Calculated properties

With r2SCAN, we obtain for tetragonal Sc₃Ru₂In (No. 123) an In 5p PDOS per atom integrated over occupied states of 2.4 and an indium 5p band centre (filled states only, Fermi level at zero) of -2.45 eV.
Calculations on triclinic CuReF₆ (No. 2) with r2SCAN yield a minimum rhenium–fluorine bond distance d_min of 1.93 angstrom and a minimum copper–fluorine bond distance d_min of 1.96 angstrom.
Calculations on rhombohedral In₂Ta₃Te₆ (No. 155) with r2SCAN+rVV10 yield a real part of the relative permittivity at 633 nm of 13 and an ε2 at 633 nm of 11.
Calculations on triclinic PbCu(CO₃)₂ (No. 2) with r2SCAN yield a me* at 5° from a of 6.0 m_0 and an electron effective mass at 15° from the normal to the ac plane of 35 m_0.